DFT results

We ran r2SCAN+rVV10 on a parallel bilayer of CdI2-type ZnBr2 on SnS2 in AbC CaB stacking (stacking notation starts at the bottom, capitals mark anions, common in-plane lattice imposed on the layers) (remark: not checked against measurements) and found that its ΔE relative to AbC AbC stacking is 60.28 meV per unit cell, its perpendicular distance between facing atomic planes of neighbouring layers is 3.817 angstrom and its potential step ΔV (upper minus lower vacuum) is 17.8 mV.

When a bilayer of PtSSe (Se-Pt-S from the bottom) on PtSSe (S-Pt-Se from the bottom) in AbC BcA stacking (sites lettered from the bottom, anions in capitals) is calculated with rev-vdW-DF2 (remark: not checked against measurements; sensitive to the choice of valence shells), the ΔE relative to AbC AbC stacking is 17.26 meV per unit cell and the perpendicular distance between facing atomic planes of neighbouring layers is 3.114 angstrom.